{"formula": "3R-MoTe2", "sg": "R3m", "case": "600 K", "xc": "r²SCAN+rVV10", "frequency ω at which the normalized cumulative κ_L of 100 nm grains reaches 50% [1/cm]": 62, "frequency ω at which the normalized cumulative κ_L of 100 nm grains reaches 90% [1/cm]": 101}
{"formula": "ErScS3", "sg": "Pnma", "case": "600 K", "xc": "r2SCAN", "frequency ω at which the normalized cumulative κ_L of 100 nm grains reaches 50% [1/cm]": 59, "frequency ω at which the normalized cumulative κ_L of 100 nm grains reaches 90% [1/cm]": 270}
{"formula": "Ba3MgRh2O9", "sg": "P6_3/mmc", "case": "300 K", "xc": "r2SCAN", "frequency ω at which the normalized cumulative κ_L of 100 nm grains reaches 50% [1/cm]": 62, "frequency ω at which the normalized cumulative κ_L of 100 nm grains reaches 90% [1/cm]": 222}
{"formula": "VP4", "sg": "C2/c", "case": "600 K", "xc": "r2SCAN", "frequency ω at which the normalized cumulative κ_L of 100 nm grains reaches 50% [1/cm]": 125, "frequency ω at which the normalized cumulative κ_L of 100 nm grains reaches 90% [1/cm]": 261}
{"formula": "ZnIn2SnP4", "sg": "I-42m", "case": "300 K", "xc": "r2SCAN", "frequency ω at which the normalized cumulative κ_L of 100 nm grains reaches 50% [1/cm]": 69, "frequency ω at which the normalized cumulative κ_L of 100 nm grains reaches 90% [1/cm]": 121}
{"formula": "AgAlCr4S8", "sg": "F-43m", "case": "600 K", "xc": "r2SCAN", "frequency ω at which the normalized cumulative κ_L of 100 nm grains reaches 50% [1/cm]": 60, "frequency ω at which the normalized cumulative κ_L of 100 nm grains reaches 90% [1/cm]": 207}
{"formula": "Sr2AlRuO6", "sg": "Fm-3m", "case": "300 K", "xc": "r2SCAN", "frequency ω at which the normalized cumulative κ_L of 100 nm grains reaches 50% [1/cm]": 150, "frequency ω at which the normalized cumulative κ_L of 100 nm grains reaches 90% [1/cm]": 365}
{"formula": "SrCuAs", "sg": "P6_3/mmc", "case": "300 K", "xc": "r2SCAN", "frequency ω at which the normalized cumulative κ_L of 100 nm grains reaches 50% [1/cm]": 76, "frequency ω at which the normalized cumulative κ_L of 100 nm grains reaches 90% [1/cm]": 137}
{"formula": "Ca3Sc2(SeO3)6", "sg": "R-3c", "case": "300 K", "xc": "r2SCAN", "frequency ω at which the normalized cumulative κ_L of 100 nm grains reaches 50% [1/cm]": 48, "frequency ω at which the normalized cumulative κ_L of 100 nm grains reaches 90% [1/cm]": 126}
{"formula": "Ba6SnNb4O18", "sg": "R-3m", "case": "600 K", "xc": "r2SCAN", "frequency ω at which the normalized cumulative κ_L of 100 nm grains reaches 50% [1/cm]": 61, "frequency ω at which the normalized cumulative κ_L of 100 nm grains reaches 90% [1/cm]": 316}
{"formula": "Mn2Pd3O8", "sg": "C2/m", "case": "300 K", "xc": "r²SCAN+U", "frequency ω at which the normalized cumulative κ_L of 100 nm grains reaches 50% [1/cm]": 84, "frequency ω at which the normalized cumulative κ_L of 100 nm grains reaches 90% [1/cm]": 196}
{"formula": "SrCaYRuO6", "sg": "Pc", "case": "300 K", "xc": "r2SCAN", "frequency ω at which the normalized cumulative κ_L of 100 nm grains reaches 50% [1/cm]": 68, "frequency ω at which the normalized cumulative κ_L of 100 nm grains reaches 90% [1/cm]": 199}
{"formula": "Al2SeS2", "sg": "I41md", "case": "at 300 K", "xc": "r²SCAN+rVV10", "frequency ω at which the normalized cumulative κ_L of 100 nm grains reaches 50% [1/cm]": 76, "frequency ω at which the normalized cumulative κ_L of 100 nm grains reaches 90% [1/cm]": 239}
{"formula": "Ag4SnP10", "sg": "R3m", "case": "600 K", "xc": "r2SCAN", "frequency ω at which the normalized cumulative κ_L of 100 nm grains reaches 50% [1/cm]": 40, "frequency ω at which the normalized cumulative κ_L of 100 nm grains reaches 90% [1/cm]": 142}
{"formula": "Pd3V2S8", "sg": "P-3m1", "case": "600 K", "xc": "r²SCAN+rVV10", "frequency ω at which the normalized cumulative κ_L of 100 nm grains reaches 50% [1/cm]": 35, "frequency ω at which the normalized cumulative κ_L of 100 nm grains reaches 90% [1/cm]": 121}
{"formula": "NdHo3S6", "sg": "P2_1/m", "case": "300 K", "xc": "r2SCAN", "frequency ω at which the normalized cumulative κ_L of 100 nm grains reaches 50% [1/cm]": 58, "frequency ω at which the normalized cumulative κ_L of 100 nm grains reaches 90% [1/cm]": 113}
{"formula": "Bi2MgMnO6", "sg": "R3", "case": "300 K", "xc": "r²SCAN+U", "frequency ω at which the normalized cumulative κ_L of 100 nm grains reaches 50% [1/cm]": 56, "frequency ω at which the normalized cumulative κ_L of 100 nm grains reaches 90% [1/cm]": 232}
{"formula": "Ba2Sr2BiSbO", "sg": "I4mm", "case": "at 300 K", "xc": "r²SCAN+rVV10", "frequency ω at which the normalized cumulative κ_L of 100 nm grains reaches 50% [1/cm]": 55, "frequency ω at which the normalized cumulative κ_L of 100 nm grains reaches 90% [1/cm]": 164}
{"formula": "ZnPtTeO6", "sg": "P-31c", "case": "300 K", "xc": "r2SCAN", "frequency ω at which the normalized cumulative κ_L of 100 nm grains reaches 50% [1/cm]": 88, "frequency ω at which the normalized cumulative κ_L of 100 nm grains reaches 90% [1/cm]": 254}
{"formula": "CuVO3F", "sg": "P-1", "case": "at 600 K", "xc": "r2SCAN", "frequency ω at which the normalized cumulative κ_L of 100 nm grains reaches 50% [1/cm]": 107, "frequency ω at which the normalized cumulative κ_L of 100 nm grains reaches 90% [1/cm]": 448}
{"formula": "CsUO3Cl", "sg": "P2_1/m", "case": "300 K", "xc": "r2SCAN", "frequency ω at which the normalized cumulative κ_L of 100 nm grains reaches 50% [1/cm]": 63, "frequency ω at which the normalized cumulative κ_L of 100 nm grains reaches 90% [1/cm]": 488}
{"formula": "Li3BS3", "sg": "Pnma", "case": "at 300 K", "xc": "r2SCAN", "frequency ω at which the normalized cumulative κ_L of 100 nm grains reaches 50% [1/cm]": 57, "frequency ω at which the normalized cumulative κ_L of 100 nm grains reaches 90% [1/cm]": 131}
{"formula": "In3O2F5", "sg": "Pnma", "case": "at 300 K", "xc": "r2SCAN", "frequency ω at which the normalized cumulative κ_L of 100 nm grains reaches 50% [1/cm]": 73, "frequency ω at which the normalized cumulative κ_L of 100 nm grains reaches 90% [1/cm]": 202}
{"formula": "Ca4N2S", "sg": "Cmcm", "case": "300 K", "xc": "r2SCAN", "frequency ω at which the normalized cumulative κ_L of 100 nm grains reaches 50% [1/cm]": 103, "frequency ω at which the normalized cumulative κ_L of 100 nm grains reaches 90% [1/cm]": 249}